## Cd2AsBr (I-42d)
GGA-PBEsol results
effective mass of electrons: 0.06 m0

## RbKS (F-43m)
TASK results
effective mass of electrons: 0.44 m0

## CaBeSi (F-43m, No. 216)
HSE12s results
effective mass of electrons: 0.36 m0

## lead niobate (C2/m, No. 12)
WC results
effective mass of electrons: 0.97 m0

## BeHg<sub>2</sub>Cd<sub>2</sub>S<sub>5</sub> (Imm2, No. 44)
r2SCAN-L results
effective mass of electrons: 0.13 m0

## RbTaSICl3 (P1)
GGA-PBEsol results
effective mass of electrons: 1.63 m0

## Ca<sub>3</sub>GeN<sub>3</sub> (R-3, No. 148)
GGA-PBEsol results
effective mass of electrons: 0.89 m0

## KSnGaF<sub>6</sub> (P312, No. 149)
mBEEF results
effective mass of electrons: 0.72 m0

## In<sub>5</sub>AlP<sub>2</sub>As<sub>4</sub> (R3, No. 146)
r²SCAN results
effective mass of electrons: 0.06 m0

## strontium aluminum tantalate (C2/m, No. 12)
r²SCAN results
remark: doubtful
effective mass of electrons: 0.84 m0

## ZnBr<sub>3</sub> (C2, No. 5)
r²SCAN results
remark: doubtful
effective mass of electrons: 6.24 m0

## CaMgSn2O6 (R3)
GGA-PBEsol results
effective mass of electrons: 0.31 m0

## NaLiS<sub>2</sub> (P-6m2, No. 187)
HISS results
effective mass of electrons: 0.31 m0

## AuIn5S4Se4 (P-42m)
r²SCAN results
effective mass of electrons: 0.14 m0

## Cs<sub>2</sub>K<sub>2</sub>OCl<sub>2</sub> (I4/mmm, No. 139)
vdW-DF-C09 results
effective mass of electrons: 0.40 m0

## BaGaBi (P3m1, No. 156)
mTASK results
effective mass of electrons: 0.26 m0